{"compound": "amorphous Al2O3 with 7.2 OH/nm²", "system": "reaction O-H* + WF6 → O-WF5* + HF at a full inhibitor layer of acetic acid (bound by AcOH + OH* → C2H3O2* + H2O; 5.4 per nm²), less one molecule per cell,, 1.11 nm² supercell, gas pressure 10 Pa", "method": "transition-state theory on ωB97M-V//r2SCAN+rVV10", "remark": "not checked against measurements; one patch of a glass that a learned potential made; the reference layer relaxed to a lower form; the slab has a lower form; with estimated vibrations", "Arrhenius parameter E_a for the rate constant from the adsorbed state at 400 °C [eV]": 1.71, "log10 of the rate constant from the adsorbed state in s⁻¹ at 400 °C": -1.8, "log10 of the reverse rate constant in s⁻¹ at 400 °C": 6.9, "log10 of the reactive sticking coefficient at 400 °C": -14.1}
{"compound": "amorphous HfO2 with 6.7 OH/nm²", "system": "reaction O-H* + HfCp(NMe2)3 → O-Hf(C5H5)(NMe2)2* + HNMe2 (HfCp(NMe2)3 = (cyclopentadienyl)tris(dimethylamido)hafnium) at a full inhibitor layer of bis(dimethylamino)dimethylsilane (bound by SiMe2(NMe2)2 + H* → SiC4H12N* + C2H7N; 1.7 per nm²), 1.19 nm² supercell, gas pressure 10 Pa", "method": "transition-state theory on HSE06-D3(BJ)//r2SCAN+rVV10", "remark": "not checked against measurements; one patch of a glass that a learned potential made; with estimated vibrations", "Arrhenius parameter E_a for the rate constant from the adsorbed state at 250 °C [eV]": 1.92, "log10 of the rate constant from the adsorbed state in s⁻¹ at 250 °C": -10.4, "log10 of the reactive sticking coefficient at 250 °C": -22.0}
{"compound": "methylated amorphous SiO2 (a model of SiOCH), with 2.8 Si-CH3 and 1.4 OH per nm²", "system": "reaction O-H* + BuCN → O-(BuCN·H)* (BuCN = pentanenitrile), 1.45 nm² cell, gas at 10 Pa", "method": "transition-state theory on optB88-vdW//r2SCAN+rVV10", "remark": "r2SCAN+rVV10 missed its lab check on sticking probabilities; one patch of a glass that a learned potential made; the slab may have a lower form", "Arrhenius parameter E_a for the rate constant from the adsorbed state at 250 °C [eV]": 1.97, "log10 of the rate constant from the adsorbed state in s⁻¹ at 250 °C": -6.6, "log10 of the reverse rate constant in s⁻¹ at 250 °C": -2.0, "log10(r_fwd / s⁻¹) per site at 250 °C, reverse reaction neglected": -10.1}
{"compound": "a-Si3N4 slab terminated by NH2 (4.3 nm⁻²) and NH (4.3 nm⁻²)", "system": "reaction Ru(dmbd)(CO)3 → RuC9H10O3(NH2)* (in which the surface's Si-N bond parts, with what it took from the surface in brackets; Ru(dmbd)(CO)3 = tricarbonyl(2,3-dimethylbutadiene)ruthenium) at a full inhibitor layer of acetic acid (bound by AcOH + NH2* → C2H3O2* + NH3; 4.3 per nm²), 1.16 nm² supercell, gas pressure 10 Pa", "method": "transition-state theory on r2SCAN+rVV10", "remark": "not checked against measurements; its edge-sharing tetrahedra may be unusually reactive; one patch of a glass that a learned potential made; the slab has a lower form; with estimated vibrations", "Arrhenius parameter E_a for the rate constant from the adsorbed state at 250 °C [eV]": 1.67, "log₁₀ of the Arrhenius prefactor for the surface reaction starting from the adsorbed state, in s⁻¹, at 250 °C": 11.0, "log10 of the rate constant from the adsorbed state in s⁻¹ at 250 °C": -5.0, "log10 of the reverse rate constant in s⁻¹ at 250 °C": -2.5, "log10 of the reactive sticking coefficient at 250 °C": -17.5}
{"compound": "Ru(0001) (clean surface)", "system": "reaction [C2H3O2]* + Ru(tmm)(CO)3 → [C2H3O2]Ru(tmm)(CO)2* + CO (Ru(tmm)(CO)3 = tricarbonyl(trimethylenemethane)ruthenium) at a full inhibitor layer of acetic acid (bound by AcOH → C2H3O2* + ½ H2; 7.6 per nm²), 1.57 nm² supercell, gas pressure 10 Pa", "method": "transition-state theory on rev-vdW-DF2//r2SCAN+rVV10", "remark": "not checked against measurements; an unconfirmed saddle; with estimated vibrations", "Arrhenius parameter E_a for the rate constant from the adsorbed state at 250 °C [eV]": 2.26, "log10 of the rate constant from the adsorbed state in s⁻¹ at 250 °C": -9.3, "log10 of the reverse rate constant in s⁻¹ at 250 °C": 7.2, "log10 of the reactive sticking coefficient at 250 °C": -25.0}
{"compound": "bare (100) face of TiN", "system": "reaction MoO2Br2 → MoO2Br* + Br* at a full inhibitor layer of acetylacetone (enol) (bound by Hacac → C5H7O2* + ½ H2; 3.4 per nm²), less one molecule per cell,, 1.78 nm² supercell, gas pressure 10 Pa", "method": "transition-state theory on r2SCAN+rVV10", "remark": "not checked against measurements; from a constrained structure, not a true saddle; the adsorbed precursor is ionized, so this holds only at about one per cell; the top may be a constrained point on the way into the layer; with estimated vibrations", "Arrhenius parameter E_a for the rate constant from the adsorbed state at 400 °C [eV]": 0.03, "log₁₀ of the Arrhenius prefactor for the surface reaction starting from the adsorbed state, in s⁻¹, at 400 °C": 12.6, "log10 of the rate constant from the adsorbed state in s⁻¹ at 400 °C": 12.4}
{"compound": "Cu(111) (clean surface)", "system": "reaction Ru(EtCp)2 → C14H17Ru* + H* (by C-H scission; Ru(EtCp)2 = bis(ethylcyclopentadienyl)ruthenium) at a full inhibitor layer of diethyl sulfide (bound by Et2S → C4H9S* + ½ H2; 2.7 per nm²), less one molecule per cell,, 1.48 nm² supercell, gas pressure 10 Pa", "method": "transition-state theory on optB88-vdW//r2SCAN+rVV10", "remark": "not checked against measurements; the inhibitors move aside, over an unknown barrier; with estimated vibrations", "Arrhenius parameter E_a for the rate constant from the adsorbed state at 250 °C [eV]": 1.43, "log10 of the rate constant from the adsorbed state in s⁻¹ at 250 °C": 0.0, "log10 of the reverse rate constant in s⁻¹ at 250 °C": 4.7, "log10 of the reactive sticking coefficient at 250 °C": -7.9}
{"compound": "W(110) (clean surface)", "system": "reaction HfCl4 → HfCl3* + Cl* at a full inhibitor layer of pentanenitrile (bound by BuCN → C5H8N* + ½ H2; 2.7 per nm²), 1.48 nm² supercell, gas pressure 10 Pa", "method": "transition-state theory on rev-vdW-DF2//r2SCAN+rVV10", "remark": "not checked against measurements; from a constrained structure, not a true saddle; the top may be a constrained point on the way into the layer; with estimated vibrations", "Arrhenius parameter E_a for the rate constant from the adsorbed state at 250 °C [eV]": 0.36, "log10 of the rate constant from the adsorbed state in s⁻¹ at 250 °C": 8.6, "log10 of the reverse rate constant in s⁻¹ at 250 °C": 6.8, "log10(r_fwd / s⁻¹) per site at 250 °C, reverse reaction neglected": -1.0}
{"compound": "Cu2O(100) surface bearing 5.6 bridging OH groups per nm², representing the native oxide of copper", "system": "reaction C2H3O2* + H2 → AcOH + H* at a full inhibitor layer of acetic acid (bound by AcOH + OH* → C2H3O2* + H2O; 5.6 per nm²), 1.43 nm² supercell, gas pressure 10 Pa", "method": "transition-state theory on r2SCAN+rVV10", "remark": "this method missed its lab check on layers' densities and losses; a lower path may exist; the reference surface relaxed to a lower form", "Arrhenius parameter E_a for the rate constant from the adsorbed state at 250 °C [eV]": 0.71, "log₁₀ of the Arrhenius prefactor for the surface reaction starting from the adsorbed state, in s⁻¹, at 250 °C": 10.3, "log10 of the rate constant from the adsorbed state in s⁻¹ at 250 °C": 3.4, "log10 of the reverse rate constant in s⁻¹ at 250 °C": 11.7, "log10 of the reactive sticking coefficient at 250 °C": -9.9}
{"compound": "hydroxylated monoclinic ZrO2(-111), with 4.5 bridging OH per nm²", "system": "reaction O-H* + MoO2Cl2 → O-MoO2Cl* + HCl at a full inhibitor layer of butanethiol (bound by BuSH + OH* → C4H9S* + H2O; 3.0 per nm²), less one molecule per cell,, 1.33 nm² cell, gas at 10 Pa", "method": "transition-state theory on HSE06-D3(BJ)//r2SCAN+rVV10", "remark": "not checked against measurements; from a constrained structure, not a true saddle; the products lie above the transition state; with estimated vibrations", "Arrhenius parameter E_a for the rate constant from the adsorbed state at 400 °C [eV]": 1.55, "log10 of the rate constant from the adsorbed state in s⁻¹ at 400 °C": 1.6, "log10 of the reactive sticking coefficient at 400 °C": 0.0}
{"compound": "amorphous TiO2 with 4.1 OH/nm²", "system": "reaction O-H* + HfCp2Cl2 → O-Hf(C5H5)2Cl* + HCl (HfCp2Cl2 = dichlorobis(cyclopentadienyl)hafnium), 1.46 nm² supercell, gas pressure 10 Pa", "method": "transition-state theory on rev-vdW-DF2//r2SCAN+rVV10", "remark": "this method missed its lab check on sticking probabilities; a lower path may exist; one patch of a glass that a learned potential made; the saddle covers only part of the step", "Arrhenius parameter E_a for the rate constant from the adsorbed state at 250 °C [eV]": 0.61, "log10 of the rate constant from the adsorbed state in s⁻¹ at 250 °C": 6.7, "log10 of the reverse rate constant in s⁻¹ at 250 °C": 7.7, "log10 of the reactive sticking coefficient at 250 °C": -2.1}